Compound	Theory	Remark	Reaction energy (each species adsorbed separately) [eV]
Cl–H bond scission of HCl* to Cl* + H* over the Al/Rh termination of RhAl(110)	rev-vdW-DF2	not checked against measurements	-1.51